Simulation summary

Compound & Space group & System & Method & Remark & Result \\
\hline
monoclinic Hf3O8Sr2 & C2/m & Fe_Hf defect, site 4h at 0 0.26 0.5 & r2SCAN with HSE06 band edges & - & (2+/1+) CTL above the VBM 0.42 eV; (2+/1+) CTL below the CBM 5.53 eV; (1+/0) CTL above the VBM 1.84 eV; (1+/0) CTL below the CBM 4.11 eV; (0/1-) CTL above the VBM 2.02 eV; (0/1-) CTL below the CBM 3.93 eV \\
silver beryllium tin selenide (Ag$_{2}$BeSnSe$_{4}$) & I$\bar{4}$, tetragonal & Nd atom occupying an Ag lattice site, crystallographic site 2c, frac. coords. [0, 0.5, 0.25] & HSE06 hybrid DFT & further charges may be stable; 4f levels left out & (2+/0) CTL above the VBM 1.19 eV; (2+/0) CTL below the CBM 0.24 eV \\